Simulation summary

Formula	Space group	System	Functional	Remark	E_surf [J m⁻²]
Mg16OTe31Zn16 (001)	Cmm2, #35	-	r²SCAN	-	0.45
Fe2Mn6V7 (118)	I4/mmm, #139	-	r²SCAN	-	2.60
Sr2Fe4GeAs3	Pmn21	(010) surface	r²SCAN	-	0.67
Al2CdCsGa3Se9Te3Zn3 (101)	P1, #1	-	r2SCAN+rVV10	-	0.54
HfNiCu2	Pmmn	(201) surface, no spin	r²SCAN	-	1.83
FeRh2Zn	Fm-3m	(110) surface	r²SCAN	-	2.11
LaIr2Si2	I4/mmm	(001) surface	r²SCAN	-	1.40
gamma-disodium molybdate (010)	-	-	r²SCAN	-	0.16
wurtzite aluminium arsenide (11-20)	P63mc, #186	-	r²SCAN	-	0.77
ordered Ta1.5Nb0.5Si (010)	Fmm2, #42	-	r²SCAN	-	2.98
Si2Ta3Ti (113)	Cmmm, #65	-	r²SCAN	-	2.62
Ge3P2Se3 (10-11)	R3m, #160	-	r2SCAN+D4	may be polar	0.27